Calculated properties

BeSrO2 (I-42d) / r2SCAN meta-GGA / E_f -2.81 eV atom⁻¹
MgSr2P2 (P2_1/c) / r2SCAN+rVV10 / E_f -1.22 eV atom⁻¹
B5C2N5 (Amm2) / r2SCANh / E_f -1.07 eV atom⁻¹
PdNa2H3 (Immm) / r2SCANh / E_f -0.33 eV atom⁻¹
Be2(BO3)(HF2) (C2) / HSE06 hybrid DFT / E_f -2.64 eV atom⁻¹
SnPd2Na2 (P-3m1) / r2SCAN meta-GGA / E_f -0.34 eV atom⁻¹
In2NiLa (Cmcm) / r2SCAN meta-GGA / E_f -0.52 eV atom⁻¹
Zn5IrRh2 (Pnma) / r2SCAN+rVV10 / E_f -0.36 eV atom⁻¹
LiCd4As3 (Cm) / r2SCAN meta-GGA / E_f -0.30 eV atom⁻¹
MnCsF4 (P4/n) / r2SCAN+rVV10 / E_f -3.06 eV atom⁻¹
layered perovskite Sr2RuO4 (I4/mmm) / r2SCAN meta-GGA / E_f -2.35 eV atom⁻¹
BeFe2Se4 (I-4) / r2SCAN+rVV10 / E_f -0.45 eV atom⁻¹